{"compound": "tetragonal CaVMnP₂", "space_group": "I4̄m2, no. 119", "method": "DFT (PBEsol)", "remark": "doubtful", "D_calc [g/cm3]": 4.409, "lattice constant a [Å]": 3.780, "c-axis lattice parameter [Å]": 10.96}
{"compound": "ZrMo2C2", "space_group": "Immm", "method": "r2SCAN meta-GGA", "D_calc [g/cm3]": 7.592, "mean nearest-neighbour distance [Å]": 2.154, "lattice constant a [Å]": 3.154, "lattice constant b [Å]": 4.185, "c-axis lattice parameter [Å]": 10.18, "average of the 4 shortest interatomic distances from the Mo site [Å]": 2.119}
{"compound": "trigonal TiCo₂PtSi₅", "space_group": "P3m1, no. 156", "method": "r2SCAN meta-GGA", "D_calc [g/cm3]": 6.573, "mean nearest-neighbour distance [Å]": 2.324, "lattice constant a [Å]": 3.836, "c-axis lattice parameter [Å]": 9.934, "average of the 8 shortest interatomic distances from the Pt site [Å]": 2.510}
{"compound": "KZnCoH6", "space_group": "P312", "system": "at 20 GPa", "method": "DFT (PBEsol)", "D_calc [g/cm3]": 4.384, "mean nearest-neighbour distance [Å]": 1.639, "shortest K nearest-neighbour distance [Å]": 2.348, "maximum first-shell K–neighbour separation r_max [Å]": 2.348, "ΔV/V [%]": -31.89}
{"compound": "tetragonal CaAg₆Pb₂", "space_group": "P4/mmm, no. 123", "method": "r2SCAN meta-GGA", "D_calc [g/cm3]": 9.138, "mean nearest-neighbour distance [Å]": 2.956, "lattice constant a [Å]": 4.182, "c-axis lattice parameter [Å]": 11.45, "average of the 5 shortest interatomic distances from the Pb site [Å]": 3.017}
{"compound": "monoclinic zirconium oxide", "space_group": "C2/m, no. 12", "method": "r2SCAN meta-GGA", "D_calc [g/cm3]": 4.584, "mean nearest-neighbour distance [Å]": 2.008, "lattice constant a [Å]": 13.27, "lattice constant b [Å]": 3.987, "c-axis lattice parameter [Å]": 7.063, "angle β between the conventional lattice vectors a and c [°]": 107.2, "measured": "ZrO2 (monoclinic, P21/c): density = 5.7 g/cm³ (given as specific gravity)"}
{"compound": "trigonal K₂RuH₆", "space_group": "P3̄m1, no. 164", "method": "r2SCAN meta-GGA", "D_calc [g/cm3]": 2.856, "mean nearest-neighbour distance [Å]": 1.870, "lattice constant a [Å]": 5.956, "c-axis lattice parameter [Å]": 3.508, "average distance from the H site to its first coordination shell [Å]": 1.669}
{"compound": "orthorhombic SrCuNiP₂", "space_group": "F222, no. 22", "system": "F222 ordering", "method": "r2SCAN meta-GGA", "D_calc [g/cm3]": 5.697, "mean nearest-neighbour distance [Å]": 2.481, "lattice constant a [Å]": 5.731, "lattice constant b [Å]": 9.658, "c-axis lattice parameter [Å]": 17.18}